Simulation summary

We ran rVV10 on ordered Hf0.5Ti0.5Se1.25S0.75 (P1, #1) (remark: doubtful: the gap is so narrow that the bands may be crossed or inverted) and found that its calculated bandgap energy is 0.07 eV.
When Rb2ZrF4Cl2 (C2/m, #12) is calculated with PBEsol, the Θ_D (elastic) is 185.1 K.
We ran HISS+SOC on LaPdZnGa2 (F222, #22) and found that its calculated bandgap energy is 0.00 eV.
We ran MS-B86bl on Sn2TiSe6 (C2/m, #12) (remark: doubtful: it includes the strain energy of another functional's geometry) and found that its heat of formation is -0.49 eV/atom.
When Zr4Pt4PbGeSn2 (Cm, #8) is calculated with r²SCAN, the hole effective mass m_h* harmonically averaged over directions is 0.387 m₀, the highest Gamma-point phonon wavenumber of the calculated cell is 230.3 cm⁻¹ and the Zr2Pt2GeSn–Zr2Pt2PbSn mixing energy (R3m endmembers as reference) is 3.442 meV atom⁻¹.
We ran r²SCAN on Pb6S2Se3Te (P2/m, #10) and found that its heat of formation is -0.64 eV/atom.
When Cs3TaO2S2 (Imm2, #44) (at 0.5 GPa) is calculated with HSE06, the calculated bandgap energy is 4.18 eV.
We ran r²SCAN on CuAgCoBr4 (I-4) (-1.5% uniaxial strain along [110]) and found that its lowest optical phonon frequency at Γ (imaginary shown as negative) is 34.34 cm⁻¹.